Computed values

Task: estimate the HSE06+SOC result for the AlAs₁₋ₓPₓ (x = 0.0625)/In₀.₃₁₂₅Al₀.₆₈₇₅As₀.₆₂₅P₀.₃₇₅ heterojunction on a (001) GaAs substrate.
Answer: ΔE_c (In₀.₃₁₂₅Al₀.₆₈₇₅As₀.₆₂₅P₀.₃₇₅ relative to AlAs₀.₉₃₇₅P₀.₀₆₂₅) 0.069 eV, ΔE_v (AlAs₀.₉₃₇₅P₀.₀₆₂₅ relative to In₀.₃₁₂₅Al₀.₆₈₇₅As₀.₆₂₅P₀.₃₇₅) -0.131 eV, calculated E_g(AlAs₀.₉₃₇₅P₀.₀₆₂₅) 1.987 eV and calculated E_g(In₀.₃₁₂₅Al₀.₆₈₇₅As₀.₆₂₅P₀.₃₇₅) 1.925 eV

Task: estimate the r²SCAN+rVV10 result for Mo₂GaC(0001) grown on LaMg(110).
Answer: work of interfacial separation 3.13 J/m^2, shortest interfacial contact distance 2.76 Å and Φ(Mo₂GaC) − Φ(LaMg) 1.34 eV

Q: What does r²SCAN+rVV10 give for Pb(111) in contact with Ca-ended CaZrO₃(010) (orthorhombic perovskite type) (remark: this method failed a lab check: a work of adhesion's change between two substrates)?
A: The work of separation (WoS) is 0.59 J/m^2, the interfacial work of adhesion (bounded above by 2γ of the metal) is 0.59 J/m^2 and the θ_c is 75 °.

Q: What does r²SCAN+rVV10 with HSE06 band edges give for PtTe₂/HfSe₂ bilayer (remark: unreliable, as it has next to no gap)?
A: The ΔE_c (PtTe₂ relative to HfSe₂) is 0.701 eV.

Q: What does r2SCAN give for Al_Si at the abrupt SiO₂/Si(110) interface (1.59×10¹⁴ per cm²) (remark: includes band bending; an idealized interface; this method failed its lab check)?
A: The dopant-induced potential step at the SiO₂/Si interface (positive when SiO₂ bands rise relative to Si) is 0.24 eV.

Task: estimate the r²SCAN with HSE06 band edges result for the interface between ScH₂ and diamond(110) (remark: this method failed its lab check).
Answer: barrier height Φ_Bn 4.24 eV and barrier height Φ_Bp 1.05 eV

Task: estimate the HSE06+SOC result for the AlₓGa₁₋ₓAs (x = 0.4375)/Al₀.₈₇₅Ga₀.₁₂₅As₀.₇₅P₀.₂₅ heterojunction on a (001) GaAs substrate.
Answer: ΔE_c (Al₀.₈₇₅Ga₀.₁₂₅As₀.₇₅P₀.₂₅ relative to Al₀.₄₃₇₅Ga₀.₅₆₂₅As) -0.324 eV, ΔE_v (Al₀.₄₃₇₅Ga₀.₅₆₂₅As relative to Al₀.₈₇₅Ga₀.₁₂₅As₀.₇₅P₀.₂₅) 0.340 eV, calculated E_g(Al₀.₄₃₇₅Ga₀.₅₆₂₅As) 1.916 eV and calculated E_g(Al₀.₈₇₅Ga₀.₁₂₅As₀.₇₅P₀.₂₅) 1.932 eV

Task: estimate the r²SCAN+rVV10 with HSE06 band edges result for Pbca HfO2(010) on Fm-3m PrN(100) (remark: 4f levels left out).
Answer: ΔE_v (HfO₂ relative to PrN) -2.27 eV and ΔE_c (HfO₂ relative to PrN) 3.32 eV

Q: What does r²SCAN+rVV10 give for LaMg₂(100) grown on AlGaN₂(010) [wurtzite (10-10)] (remark: this method failed a lab check: work of separation)?
A: The work of interfacial separation is 2.22 J/m^2.

Q: What does r2SCAN give for C in place of Si at the interface of ZrSi2(010) on Si(001) (1.69×10¹⁴ per cm²) (remark: another sort of site lies lower; a lone dopant may differ; an idealized interface; this method failed its lab check)?
A: The barrier height for electrons (Φ_B,n) is 0.36 eV and the Schottky barrier height for holes is 0.42 eV.

Q: What does r²SCAN+rVV10 with HSE06 band edges give for Au(001) in contact with YAlO₃(001) (orthorhombic perovskite type)?
A: The barrier height Φ_Bn is 3.96 eV.

Q: What does r²SCAN+rVV10 give for SnF₃(100) grown on Ba₂SnO₄(001)?
A: The work of interfacial separation is 1.25 J/m^2, the shortest interfacial contact distance is 2.15 Å and the interface dipole barrier is 4.18 eV.

Task: estimate the HSE06+SOC result for GaAs/ZnSe0.8125Te0.1875 on GaAs(110) (remark: this method failed a lab check: barrier for electrons).
Answer: ΔE_c (ZnSe₀.₈₁₂₅Te₀.₁₈₇₅ relative to GaAs) 0.150 eV

Task: estimate the r²SCAN+rVV10 with HSE06 band edges result for I4/mcm Fe2B(001) on Pna21 CdP2(010) (remark: this method failed a lab check: a barrier's change between two metals on one substrate).
Answer: barrier height Φ_Bn 1.32 eV and barrier height Φ_Bp 0.80 eV

Q: What does r2SCAN give for CoSi2 on Si(111), with segregated Sb?
A: The interfacial energy is 0.86 J/m^2.

Task: estimate the HSE06+SOC result for GaN/In0.0625Al0.0625Ga0.875N on GaN(10−10).
Answer: ΔE_c (In₀.₀₆₂₅Al₀.₀₆₂₅Ga₀.₈₇₅N relative to GaN) -0.087 eV, calculated E_g(GaN) 3.222 eV and calculated E_g(In₀.₀₆₂₅Al₀.₀₆₂₅Ga₀.₈₇₅N) 3.100 eV